DFT results

[r²SCAN] LaMgCuGa2 (I-4m2): minimum Ga–Ga interatomic distance = 2.49 Å, closest Cu–Ga contact distance = 2.62 Å, closest Mg–Ga contact distance = 2.62 Å, closest La–Ga contact distance = 3.30 Å
[r2SCAN+rVV10] CeBr4 (C2/m): closest Ce–Br contact distance = 2.66 Å
[r²SCAN] Li₄SrCaSi₂O₈ (Pbcm, no. 57): closest Si–O contact distance = 1.63 Å, closest Li–O contact distance = 1.89 Å, closest Ca–O contact distance = 2.35 Å, closest Sr–O contact distance = 2.49 Å
[r²SCAN] KAlF₄ (P4/mmm, no. 123): closest Al–F contact distance = 1.77 Å, closest K–F contact distance = 2.88 Å
[r2SCAN+rVV10] La₄SnSe₂S (Imma, no. 74): closest La–S contact distance = 3.03 Å, closest La–Se contact distance = 3.05 Å, closest La–Sn contact distance = 3.12 Å
[r²SCAN] Ag₂Al₂SnS₆ (C2/m, no. 12): closest Ag–S contact distance = 2.36 Å, closest Al–S contact distance = 2.39 Å, closest Sn–S contact distance = 2.53 Å
[r2SCAN+rVV10] Tl2(SH)Br (P21/m): closest H–S contact distance = 1.35 Å, closest H–Br contact distance = 3.04 Å, closest Tl–S contact distance = 3.07 Å, closest Tl–Br contact distance = 3.08 Å
[r²SCAN] Ti₅AlTe₂ (I4/mcm, no. 140): minimum Al–Al interatomic distance = 2.62 Å, minimum Ti–Ti interatomic distance = 2.62 Å, closest Ti–Al contact distance = 2.73 Å, closest Ti–Te contact distance = 2.74 Å
[r²SCAN] PaNp2O6 (Immm): closest Pa–O contact distance = 2.28 Å, closest Np–O contact distance = 2.38 Å
[r²SCAN] Sm₂US₅ (Pnma, no. 62): closest U–S contact distance = 2.65 Å, closest Sm–S contact distance = 2.86 Å
[r²SCAN] HfTiRuIr (F-43m, no. 216): closest Hf–Ir contact distance = 2.75 Å, closest Hf–Ru contact distance = 2.75 Å, closest Ti–Ru contact distance = 2.75 Å
[r²SCAN] KCoZnH₆ (P312, no. 149): closest Co–H contact distance = 1.53 Å, closest Zn–H contact distance = 1.84 Å, closest K–H contact distance = 2.51 Å
[r2SCAN+U] K3AgNi2Cl9 (P-3m1): closest Ni–Cl contact distance = 2.37 Å, closest Ag–Cl contact distance = 2.56 Å, closest K–Cl contact distance = 3.45 Å
[r2SCAN+U] Mn₃Sn(PO₄)₆ (P1, no. 1): closest P–O contact distance = 1.51 Å, closest Mn–O contact distance = 1.83 Å, closest Sn–O contact distance = 2.00 Å
[r2SCAN+rVV10] Sn₄SbTeSe₂ (P2/m, no. 10): closest Sn–Se contact distance = 2.98 Å, closest Sn–Sb contact distance = 3.05 Å, closest Sn–Te contact distance = 3.10 Å
[r²SCAN] LiBaAgAs2 (I-4m2): minimum As–As interatomic distance = 2.55 Å, closest Ag–As contact distance = 2.70 Å, closest Li–As contact distance = 2.70 Å, closest Ba–As contact distance = 3.48 Å